- gas-phase reaction Si(CH3)3(OCH3) + SiH(OSiH3)3 → Si(CH3)3(Si(OSiH3)3) + CH3OH, second reactant: a molecular model of a hydride; surface modeled: silica: PBE0-D3(BJ)//ωB97X-D3(BJ) (remark: not checked against measurements) ΔH_rxn at 298 K 101.5 kJ/mol
- glassy phosphosilicate network of composition Si₃₂P₄O₇₄ with 0.125 P atoms per Si, reaction Si-O + HCl → Si-Cl + H-O of one molecule with one Si-O bond, at a typical Si–O–Si linkage of 141°, breaking bond 1.62 Å, target Si bonded to 4 O, leaving O to 2 Si: r2SCAN on r2SCAN+rVV10 geometries (remark: the same calculation in r2SCAN+rVV10 missed its lab check on reaction energies; the glass is a bond-switching model; other bonds change too) net reaction energy E_rxn (reference: molecule in vacuum and empty glass matrix, negative values favorable) 1.32 eV
- a-InGaZnO (In:Ga:Zn = 2:3:1), In atom (neighbours O at 2.04, 2.12, 2.16 and 2.49 Å; nearest metal Ga at 3.09 Å; 1.72 Å from the defect) with the most spin in its sphere at an O vacancy (charge +1; the missing O was bonded to 2 In and 1 Ga; nearest metals In at 1.7 Å, Ga at 1.8 Å, In at 2.5 Å, Ga at 2.9 Å and Zn at 3.0 Å): r2SCAN (remark: a learned potential made the glass; this form is never the stable one in HSE06) Ns↑ − Ns↓ in the atom's PAW sphere 0.071 electrons, p-projected spin density integrated over the atomic PAW sphere 0.056 electrons, net spin of d character in the atom's projector augmented-wave sphere 0.007 electrons
- Gd-doped polar orthorhombic Hf₀.₅Zr₀.₅O₂ (Pca2₁) with Gd on 6.25% of cation sites and charge-compensating vacancies on 1.56% of O sites, (001) layer biaxially strained by +2%, one Hf₁₅Zr₁₅Gd₂O₆₃ quasirandom cell, no configurational averaging: r2SCAN+rVV10 (remark: not checked against measurements) mean strain-clamped static permittivity, electronic plus ionic 25.4, clamped out-of-plane dielectric constant of the film (static) 26.8, average ion-clamped dielectric constant ε∞ 4.82, ε11^S (static, a = long axis) 21.3, ε22^S (static) 28.1, low-frequency dielectric constant along [001], the polar axis, at constant strain 26.8
- RhCl(PF₃)₂(a) → Rh(PF₃)₂(a) + Cl(a) on the Rh(111) surface with a preadsorbed chlorine density of 2.5 atoms/nm², lateral cell area: 1.57 nm²: optB88-vdW//rev-vdW-DF2 (remark: the same calculation in rev-vdW-DF2 missed its lab check on clean surfaces' barriers) TS energy vs. gas-phase reactant -3.31 eV, ΔETS relative to the clean surface (gas-phase reference for both) 0.02 eV
- hexagonal zirconium tin selenide Zr₅Sn₃Se [P6₃/mcm], at the r2SCAN equilibrium geometry: HSE06 specific Sharvin conductance, (0001) plane 0.270 ×10¹⁵ S/m², specific Sharvin conductance, (101̄0) plane 0.169 ×10¹⁵ S/m², specific Sharvin conductance, (112̄0) plane 0.173 ×10¹⁵ S/m², specific Sharvin conductance, (101̄1) plane 0.239 ×10¹⁵ S/m²
- an isolated pair of neutral Br and La atoms, lowest electronic state found, relative to the separate atoms: scalar-relativistic CCSD(T) (remark: not checked against measurements) interaction potential at an internuclear distance of 0.4 Å 5305.7 eV, interaction potential at an internuclear distance of 0.45 Å 3760.4 eV, interaction potential at an internuclear distance of 0.5 Å 2763.5 eV, interaction potential at an internuclear distance of 0.7 Å 954.5 eV, interaction potential at an internuclear distance of 0.8 Å 576.7 eV, interaction potential at an internuclear distance of 0.9 Å 366.7 eV
- diamond cubic Si [Fd-3m], Al on Si's site next to S on Si's site, charge 0, spin 1/2, about Cs symmetry, nucleus: Si with 4 Si at 2.35 to 2.36 Å, 5.77 Å from the atom with the most spin, mean of 2 alike: r2SCAN on HSE06 geometries net spin within the atom's Voronoi cell 0.018 electrons